Calculated properties

crystal; space group; system; theory; remark; result
Hf3TiN; Pm-3m; -; PBEsol+DMFT; -; theoretical energy band gap 0.00 eV
ordered GaP0.2As0.8(100); #119; thickness t = 4.0 Å; r²SCAN+D3(BJ); -; E_surf 0.72 J/m^2
SnTiZrS6; #156; neutral interstitial hydrogen, 36-atom simulation cell; rVV10; doubtful: the moment doesn't fit the electron count, so bands are partly filled on this k-mesh; theoretical occupied-unoccupied gap 0.000 eV
PbRb2Ge2Se4; #12; -; LDA; doubtful: it includes the strain energy of another functional's geometry; formation enthalpy -0.70 eV per atom
VZn3Ga3; R-3m; -; LDA; -; formation enthalpy -0.14 eV per atom
CoC; Fm-3m; -; MS-B86bl; -; electronic DOS in a window of about ±0.4 eV centered on the Fermi energy 0.743 states/eV per atom
SrGaSi; I41md; -; r²SCAN+D3(BJ)-ATM; -; electronic DOS in a window of about ±0.4 eV centered on the Fermi energy 0.396 states/eV per atom
CaV2O6 (calcium metavanadate); #15; (010) face, thickness t = 9.8 Å; HSE06; -; electron affinity (EA) 4.09 eV